Simulation summary

r2SCAN meta-GGA predicts that the W_Co substitutional defect at the Σ11 (113) symmetric [1-10]-tilt grain boundary in fluorite CoSi2 (segregation site: most open Co, boundary area per solute atom = 0.94 nm²) (remark: not checked against measurements) has a segregation energy from its most stable form, off the lattice sites beside an empty Co site, in bulk CoSi2 (negative if bound) of -1.88 eV.